## Fe5 Hf4 V1 in P4/mmm
r²SCAN results
interband ε2 (3 eV): 19
interband ε2 (5 eV): 11